Simulation summary

The reaction SiH3CH3(g) → SiH2CH3* + H* (dissociative adsorption) at the two atoms of one dimer (bare Si and bare Si) on clean Si(001)-(2×1) under −3.0% biaxial strain (2.22 nm² cell) was studied in transition-state theory on r2SCAN+rVV10 (remark: this method missed its lab check on barriers), where its log10 of the rate constant of crossing the barrier in s⁻¹ (from the adsorbed state, 800 °C) equals 10.9 and its log10 of the rate constant of crossing the barrier in s⁻¹ (from the adsorbed state, 1000 °C) equals 11.1.
The etch step (*O)3Si(OH) + HF(g) + NH3(g) → (*O)2SiF(OH) + *OH + NH3(g) (HF breaking the Si-O back bond, with NH3 as the proton's relay) on α-quartz SiO2(10-10) with 7.6 vicinal silanols per nm² (1.31 nm² cell) was studied in transition-state theory on HSE06-D3(BJ)//r2SCAN+rVV10 with a ωB97M-V cluster correction (remark: r2SCAN+rVV10 missed its lab check on barriers; the products lie above the transition state), where its log10 of the rate constant of crossing the barrier in s⁻¹ (from the adsorbed state, 25 °C) equals -12.7, its log10 of the rate constant of crossing the barrier in s⁻¹ (from the adsorbed state, 250 °C) equals -2.1 and its log10 of the rate constant of crossing the barrier in s⁻¹ (from the adsorbed state, 600 °C) equals 3.5.
Within transition-state theory on rev-vdW-DF2//r2SCAN+rVV10, the reaction H* + H* → H2(g) (recombinative desorption) at the two atoms of one dimer (Ge-H and Ge-H) on H-covered Si(001)-2×1, with its top three layers of Ge (2.36 nm² cell) (remark: r2SCAN+rVV10 missed its lab check on barriers; a higher saddle may lie on the way; other bonds change too; the surface rearranged as it relaxed) is found to have a log10 of the rate constant of crossing the barrier in s⁻¹ (400 °C) of -0.4, a log10 of the rate constant of crossing the barrier in s⁻¹ (600 °C) of 2.8, a log10 of the rate constant of crossing the barrier in s⁻¹ (800 °C) of 4.9 and a log10 of the rate constant of crossing the barrier in s⁻¹ (1000 °C) of 6.3.